DFT results

When BiLiBa (P63/mmc) is calculated with r2SCAN, the calculated band gap is 1.00 eV.
When RhAl5Ir3 (Imm2) (on the lattice of RhCo5Ir3) is calculated with PBEsol, the calculated band gap is 0.00 eV.
We ran TM on CdHgSe2 (P4/mmm) (at 1 GPa) and found that its calculated band gap is 0.00 eV.
We ran B3PW91 on Al2CdO4 (P-42m) and found that its calculated band gap is 4.34 eV.
We ran optPBE-vdW on ZnHgTe2 (Pm) (remark: doubtful: the gap is so narrow that the bands may be crossed or inverted) and found that its calculated band gap is 0.04 eV.
When PtBa4 (Pm-3m) (-0.75% equibiaxial strain in (001)) is calculated with HISS, the calculated band gap is 0.00 eV.
When InAl5As3P3 (P3m1) is calculated with r2SCAN, the calculated band gap is 0.96 eV.
We ran DD-r²SCANH on LaLuAl2O6 (P4/mmm) and found that its calculated band gap is 5.42 eV.
We ran LDA on VSTe (I212121) and found that its calculated band gap is 0.00 eV.
When RuO4 (C2/c) (at 2 GPa) is calculated with rev-vdW-DF2, the calculated band gap is 2.19 eV.
When GaMgF5 (C2/c) (-3.6% equibiaxial strain in (100)) is calculated with PBEsol, the calculated band gap is 5.54 eV.
We ran PBEsol+DMFT on PdNiSrSi (P-6m2) and found that its calculated band gap is 0.00 eV.
When SrMoS4 (I41/amd) (+1.5% biaxial strain in the (001) plane) is calculated with HSE06, the calculated band gap is 1.90 eV.
When NbTe2 (P-6m2) (-2% [1-100] uniaxial strain) is calculated with HSE06+D3(BJ), the calculated band gap is 0.00 eV. As measured, unstrained NbTe2 (phase not stated) has a band gap of 0 eV (metallic, no gap).
When CrFCl2 (Immm) (+2% equibiaxial strain in (001)) is calculated with HSE06, the calculated band gap is 3.27 eV.
When AuCuO2 (R-3m) is calculated with HSE06, the calculated band gap is 0.00 eV.
When PtSi4 (Ccce) (at 7.5 GPa) is calculated with HSE12s, the calculated band gap is 0.00 eV.
When CuFeSr2O4 (C2/m) is calculated with r2SCAN, the calculated band gap is 1.08 eV.
When W2SSe2Te (P3m1) (+0.8% equibiaxial strain in (0001)) is calculated with r²SCAN+D3(BJ), the calculated band gap is 0.47 eV.
We ran LDA on CO2 (Pa-3) (at 8 GPa) and found that its calculated band gap is 7.09 eV.
When In3NAs2 (P3m1) (at 2 GPa) is calculated with r2SCAN, the calculated band gap is 0.00 eV.
When Sn4H8N2S2 (C2/c) is calculated with r²SCAN+rVV10, the calculated band gap is 1.77 eV.
We ran HISS on In5AgCu (I4mm) and found that its calculated band gap is 0.00 eV.
When Ir7Ge3Si (P-6m2) (on the lattice of Pt7Ge3Si) is calculated with r²SCAN+D3(BJ)-ATM, the calculated band gap is 0.00 eV.
When TaMnSe3 (P21/m) (at 2 GPa) is calculated with HSE06, the calculated band gap is 0.00 eV.
We ran r2SCAN on Li3Ag2Cu (Amm2) (-2% biaxial strain in the (001) plane) and found that its calculated band gap is 0.00 eV.
When Cu2Rh5 (Immm) (+1.2% [001] uniaxial strain) is calculated with HSE06, the calculated band gap is 0.00 eV.
When Sc4SeS4 (C2/m) is calculated with v2-sregTM, the calculated band gap is 0.00 eV.
We ran r²SCAN+rVV10 on C3H20N4Te10 (Fmm2) and found that its calculated band gap is 0.68 eV.
When LuGaO3 (R3m) is calculated with SCAN, the calculated band gap is 1.68 eV.
When Zn8S5Se2Te (P3m1) (+1.5% equibiaxial strain in (0001)) is calculated with HSE06, the calculated band gap is 1.25 eV.
We ran r²SCAN-L on Y2Ge2Te7 (C2/m) and found that its calculated band gap is 0.00 eV.